Simulation summary

Cs₂Te₅ [Cmcm]
functional: HSE06 with spin–orbit coupling
Seebeck coefficient S_a of the undoped material at 600 K: 650 μV K⁻¹
Seebeck coefficient S_a of the undoped material at 900 K: 397 μV K⁻¹
Seebeck coefficient S_b of the undoped material at 600 K: -619 μV K⁻¹
Seebeck coefficient S_b of the undoped material at 900 K: -452 μV K⁻¹
thermoelectric power of the undoped crystal parallel to the c axis at 600 K: 54 μV K⁻¹
thermoelectric power of the undoped crystal parallel to the c axis at 900 K: 15 μV K⁻¹

Ca5Si2N6 [C2/c]
functional: r²SCAN
rms vibrational amplitude of calcium along a single axis at T = 0 K: 0.050 Å
rms vibrational amplitude of silicon along a single axis at T = 0 K: 0.041 Å
rms vibrational amplitude of nitrogen along a single axis at T = 0 K: 0.057 Å

Hf₃GeO₈ [I-42m]
functional: r²SCAN
slope of ω(P) for the highest-energy phonon: 3.2 cm-1/GPa
mode Grüneisen parameter of the highest-frequency phonon: 0.94
lowest mode Grüneisen constant from 50 cm-1 upwards: -0.33
bulk modulus: 227 GPa

triclinic zinc molybdenum oxide
functional: r²SCAN
vibrational free energy at 50 K: 68 meV atom⁻¹
vibrational free energy at 100 K: 66 meV atom⁻¹
vibrational free energy at 200 K: 54 meV atom⁻¹
vibrational free energy at 298 K: 35 meV atom⁻¹
vibrational free energy at 600 K: -60 meV atom⁻¹
vibrational free energy at 1000 K: -241 meV atom⁻¹

CrON [C2/m]
functional: r²SCAN
vibrational free energy at 50 K: 90 meV atom⁻¹
vibrational free energy at 100 K: 90 meV atom⁻¹
vibrational free energy at 200 K: 86 meV atom⁻¹
vibrational free energy at 298 K: 77 meV atom⁻¹
vibrational free energy at 600 K: 18 meV atom⁻¹
vibrational free energy at 1000 K: -112 meV atom⁻¹

BaBiO₂F [P2₁/m]
functional: r²SCAN
static k value: 11.3

Ca2Zr7O16 [R-3], holes
functional: r²SCAN with spin–orbit coupling
S at carrier concentration 1e+18 cm⁻³ and T = 600 K: 724 μV K⁻¹
S at carrier concentration 1e+19 cm⁻³ and T = 600 K: 526 μV K⁻¹
S at carrier concentration 1e+20 cm⁻³ and T = 600 K: 327 μV K⁻¹
S at carrier concentration 1e+21 cm⁻³ and T = 600 K: 133 μV K⁻¹

beta′-Mg₉Si₅
functional: r²SCAN
slope of ω(P) for the highest-energy phonon: 7.9 cm-1/GPa
mode Grüneisen parameter of the highest-frequency phonon: 1.42
lowest mode Grüneisen constant from 50 cm-1 upwards: -0.2
bulk modulus: 62 GPa

Sr₂TaVO₆ [I4/m]
functional: r²SCAN+U
highest lattice vibrational frequency: 841 cm⁻¹
mean phonon frequency: 326 cm⁻¹
Debye temperature Θ_D based on the mean phonon frequency ⟨ω⟩: 625 K
maximum phonon gap width Δω_max: 62 cm⁻¹
zero-point energy (ZPE): 60.6 meV atom⁻¹
specific heat capacity at constant volume c_V (T = 298 K): 0.394 J/(g K)

LuBi₂O₄I [P4/mmm], at 300 K
functional: r²SCAN
frequency at which the normalised accumulated lattice thermal conductivity reaches 50%: 64 cm⁻¹
frequency at which the normalised accumulated lattice thermal conductivity reaches 90%: 291 cm⁻¹

NaDyNiWO6 [P21]
functional: r²SCAN+U and HSE06
wavenumber of the most intense infrared band: 337 cm⁻¹
intensity of the strongest IR band: 820 km/mol
sum of IR intensities: 9084 km/mol
wavenumber of the highest-lying longitudinal polar phonon: 892 cm⁻¹

Nb₂Sn [I4/mmm]
functional: PBEsol with spin–orbit coupling
electrical resistivity along the a axis at room temperature: 25 μΩ·cm
resistivity parallel to c at room temperature: 20 μΩ·cm